Calculated properties

Within optB88-vdW//r2SCAN+rVV10, the reaction SiH2I2 → SiH2I* + I* at a full inhibitor layer of (dimethylamino)trimethylsilane (bound by SiMe3(NMe2) → SiC5H14N* + ½ H2; 2.0 per nm²) on clean W(110) (1.48 nm² periodic slab model) (remark: not checked against measurements; the inhibitors move aside, over an unknown barrier; the top may be a constrained point on the way into the layer) is found to have a transition-state energy referenced to the reactants at infinite separation of 0.17 eV. Within r2SCAN+rVV10, the reaction Si-CH3 + HCl → Si-Cl + CH4 of one molecule with one Si-CH3 bond in hydrogenated amorphous silicon carbonitride (SiCN:H) with 39% H (modelled as Si36N22C28H54) (at one 1.87 Å bond picked for a low transition state and for a low product, with the attacked Si bonded to 2 N and 2 C, and the leaving C to 3 H and 1 Si at angles of 110°, 111° and 113° to the bond) (remark: barely checked against measurements; the glass is a bond-switching model; probably about 0.2 eV too low, to judge by coupled cluster on molecules; the highest of 2 saddles) is found to have a ΔE‡ (relative to the separated gas molecule and glass) of 0.76 eV and an activation energy Ea from the lowest-energy pre-reaction state at the bond of 0.72 eV. Within ωB97M-V//r2SCAN+rVV10, the reaction [C2H3O2]* + Hf(NO3)4 → NO3* + [C2H3O2]Hf(NO3)3 at a full inhibitor layer of acetic acid (bound by AcOH + OH* → C2H3O2* + H2O; 3.4 per nm²) on amorphous SiO2 with 4.1 OH per nm² (1.45 nm² cell) (remark: not checked against measurements; an unconfirmed saddle; one patch of a glass that a learned potential made; the slab has a lower form) is found to have a transition-state energy referenced to the reactants at infinite separation of 0.27 eV and a surface reaction barrier starting from the adsorbed state of 1.81 eV. Within HSE06-D3(BJ)//r2SCAN+rVV10, the reaction [C2H3O2]* + Ru(C6H6)(chd) → [C2H3O2]Ru(C6H6)* + chd (Ru(C6H6)(chd) = (benzene)(1,3-cyclohexadiene)ruthenium) at a full inhibitor layer of acetic acid (bound by AcOH + NH2* → C2H3O2* + NH3; 4.3 per nm²) on amorphous Si3N4 with 4.3 NH2 and 4.3 NH per nm² (1.16 nm² cell) (remark: not checked against measurements; from a constrained structure, not a true saddle; its edge-sharing tetrahedra may be unusually reactive; one patch of a glass that a learned potential made; the slab has a lower form; the true top may be higher) is found to have a transition-state energy referenced to the reactants at infinite separation of 2.80 eV and a surface reaction barrier starting from the adsorbed state of 3.65 eV. The reaction [C5H7O2]* + Ru(PhEt)(Et-chd) → [C5H7O2]Ru(PhEt)* + Et-chd (Ru(PhEt)(Et-chd) = (1-ethyl-1,4-cyclohexadiene)(ethylbenzene)ruthenium) at a full inhibitor layer of acetylacetone (enol) (bound by Hacac → C5H7O2* + ½ H2; 2.5 per nm²) on clean Ru(0001) (1.57 nm² periodic slab model) was studied in r2SCAN+rVV10 (remark: not checked against measurements; from a constrained structure, not a true saddle; the constraint may raise the top; the true top may be higher), where its transition-state energy referenced to the reactants at infinite separation equals 1.67 eV and its surface reaction barrier starting from the adsorbed state equals 2.71 eV. Within rev-vdW-DF2//r2SCAN+rVV10, the reaction O-H* + AlMe2(OiPr) → O-AlMe2* + iPrOH (AlMe2(OiPr) = isopropoxodimethylaluminium) at a full inhibitor layer of acetylacetone (enol) (bound by Hacac + OH* → C5H7O2* + H2O; 3.6 per nm²), less one molecule per cell, on a-Al₂O₃ (7.2 OH/nm²) (1.11 nm² periodic slab model) (remark: not checked against measurements; from a constrained structure, not a true saddle; one patch of a glass that a learned potential made; the slab has a lower form) is found to have a transition-state energy referenced to the reactants at infinite separation of -0.60 eV, a surface reaction barrier starting from the adsorbed state of 0.50 eV and a ΔETS, inhibited minus uninhibited surface, each at its best site of 1.56 eV. Within rev-vdW-DF2 on r2SCAN+rVV10 geometries, the reaction Si-N + H2 → Si-H + H-N of one molecule with one Si-N bond in Si₅₂N₅₆H₁₆ model of Si-rich a-SiN:H with 13% hydrogen content (at one 1.79 Å bond selected for its low-energy transition state, attacked Si coordinated to 2 N and 2 Si, leaving N to 3 Si at 112° and 115° to that bond) (remark: barely checked against measurements; the glass is a bond-switching model; probably about 0.2 eV too low, to judge by coupled cluster on molecules; the attacked bond doesn't fully break) is found to have a ΔE‡ (relative to the separated gas molecule and glass) of 1.35 eV and an activation energy Ea from the lowest-energy pre-reaction state at the bond of 1.07 eV. The reaction [C6H4N3]* + Ru(tmm)(CO)3 → [C6H4N3]Ru(tmm)(CO)2* + CO (Ru(tmm)(CO)3 = tricarbonyl(trimethylenemethane)ruthenium) at a full inhibitor layer of benzotriazole (bound by benzotriazole → C6H4N3* + ½ H2; 4.7 per nm²) on clean Cu(111) (1.48 nm² periodic slab model) was studied in r2SCAN+rVV10 (remark: not checked against measurements; from a constrained structure, not a true saddle), where its transition-state energy referenced to the reactants at infinite separation equals 3.99 eV and its surface reaction barrier starting from the adsorbed state equals 4.44 eV.